Task: estimate the HSE12s result for the (10-10) surface of Mg2NiSi (space group P63/mmc) (7.1 Å film).
Answer: computed VBM–CBM gap 0.00 eV

Task: estimate the r2SCAN meta-GGA result for V_S⁰ (site 3 of 5) in MgZn₅S₅Se (space group P3m1) (relative to the pure elements, supercell of 36 atoms).
Answer: E_form 4.33 eV

Q: What does HSE06 hybrid DFT give for a neutral Mn vacancy in YMn4Al8 (space group I4/mmm) (26-atom cell)?
A: The electronic density of states near the Fermi level (within about 0.4 eV) is 0.389 states/eV per atom.

Task: estimate the mBEEF result for Bi_Cu⁰ in BaCuBi (space group P-6m2) (relative to the pure elements, supercell of 24 atoms) (remark: doubtful: it includes the strain energy of another functional's geometry).
Answer: E_form 0.27 eV

Q: What does AM05 give for V_Yb⁰ in YbNi₄Au (space group F-43m) (24-atom host supercell) (remark: doubtful; 4f moments left out)?
A: The total magnetization of the cell is 0.003 μ_B.

Task: estimate the DFT (PBEsol) result for Cd substituting for In in Ti5In2 (space group C2/m) (1 in 8).
Answer: substitution energy E_sub 0.59 eV

Task: estimate the DFT (PBEsol) result for V_Ga⁰ (site 3 of 3) in Ga₃AlN₃P (space group Pm) (relative to the pure elements, supercell of 32 atoms).
Answer: E_form 1.75 eV

Q: What does r2SCAN meta-GGA give for the (10-10) surface of Ta2CoAl3 (space group P63/mmc) (8.8 Å film)?
A: The computed VBM–CBM gap is 0.00 eV.